Q: What does DFT (r2SCAN) give for monoclinic Ag₂OF (P2/m, #10)?
A: The density is 7.33 g/cm³, the energy above competing phases is 17 meV/atom, the cohesive energy is 3.01 eV/atom and the states at Fermi level is 0.07 per eV per atom.

Q: What does DFT (r2SCAN) give for hexagonal K₃DyF₆ (P-62m, #189)?
A: The density is 2.67 g/cm³ and the energy above competing phases is 155 meV/atom.

Task: estimate the r2SCAN+rVV10 result for alpha-GeTe (R3m).
Answer: density 6.11 g/cm³, energy above competing phases 24 meV/atom and cohesive energy 3.31 eV/atom
Experimentally, it has a density of 6.14 g/cm³ and a cohesive energy of 589 kJ/mol (heats of formation).

Q: What does r2SCAN+rVV10 give for tetragonal Mn₃P₂ (P4₂/mcm, #132)?
A: The density is 4.22 g/cm³ and the cohesive energy is 4.01 eV/atom.
Experiment gives Mn3P2 (phase not stated) a density of 5.12 g/cm³ (291 K).